{"formula": "In2NAs", "sg": "P3m1", "case": "(11-20) surface, 5.8 Å film", "xc": "PBEsol", "mean nearest-neighbor separation [Å]": 2.241, "geometric slab thickness excluding atomic radii [Å]": 4.849, "min. internuclear distance [Å]": 2.075}
{"formula": "ordered Ta0.75Nb0.25S2", "sg": "C2/m, no. 12", "xc": "optB88-vdW", "electronic density of states near the Fermi level (within about 0.4 eV) [states/eV per atom]": 0.456}
{"formula": "zinc-blende MgSe(110) slab", "sg": "F-43m, no. 216", "case": "4.2 Å slab", "xc": "PBEsol", "conduction band minimum below the vacuum level [eV]": 3.37}
{"formula": "TaCuAl10", "sg": "P-1, no. 2", "case": "neutral aluminum vacancy (next to 10 Al, 1 Cu and 1 Ta), 36-atom supercell", "xc": "PBEsol", "average outward breathing displacement of the defect's nearest neighbours [Å]": -0.060, "maximum change in position of a host atom [Å]": 0.253}
{"formula": "PtNiGe2(100) slab", "sg": "Pmn21, no. 31", "case": "7.3 Å slab", "xc": "optB88-vdW", "E_vac − E_F [eV]": 4.88}
{"formula": "Au", "sg": "Fm-3m", "case": "(111) surface, 11.8 Å film", "xc": "PBE", "surface energy γ [J/m^2]": 0.68, "lab value": "Au (fcc, Fm-3m): mean surface energy = 1.4 J/m² (solid surface tension)"}
{"formula": "WMoS3Se", "sg": "Cm", "case": "sheet, 1 layer", "xc": "HSE06@PBE", "remark": "doubtful", "conduction band minimum below the vacuum level [eV]": 3.78}
{"formula": "WZ AlAs(11-20) slab", "case": "8.0 Å slab", "xc": "RPBE", "valence band maximum below the vacuum level [eV]": 5.32, "lab value": "AlAs (F-43m): ionisation energy = 6 eV"}
{"formula": "K2Y2S3O", "sg": "Pm", "xc": "PBE", "remark": "doubtful: it includes the strain energy of another functional's geometry", "mixing energy relative to KYS2 and KYO2 in the R-3m structure [meV per atom]": 54.25}
{"formula": "TiTaAl2", "sg": "Pmmm, no. 47", "case": "hafnium-on-tantalum substitution, on 1 of 8 sublattice sites", "xc": "PET-MAD-S 1.6 (machine-learned potential)", "substitutional energy [eV]": -0.21}
{"formula": "VSiC2", "sg": "P3m1, no. 156", "case": "neutral native carbon interstitial, 32-site supercell, all Δμ = 0 relative to the elemental phases", "xc": "PBEsol", "formation enthalpy [eV]": 1.47}
{"formula": "wurtzite InSb(10-10) slab", "case": "4.0 Å slab", "xc": "PBEsol", "surface energy γ [J/m^2]": 0.35}
{"formula": "Na3Cl2Br", "sg": "I4/mmm, no. 139", "case": "neutral chlorine vacancy, 30-atom supercell", "xc": "r2SCAN", "calculated max. energy gap near E_F [eV]": 3.951, "calculated energy gap between occupied and unoccupied states [eV]": 0.594}
{"formula": "ZnAl3C3", "sg": "R3m, no. 160", "case": "neutral zinc vacancy, 28-site supercell, all Δμ = 0 relative to the elemental phases", "xc": "r2SCAN", "formation enthalpy [eV]": 3.06}
{"formula": "TiMoGeSi3", "sg": "C2, no. 5", "xc": "PBEsol", "volume per atom [A^3/atom]": 13.9}
{"formula": "In5GaS6", "case": "sheet", "xc": "PBE+D3", "remark": "doubtful", "conduction band minimum below the vacuum level [eV]": 4.49}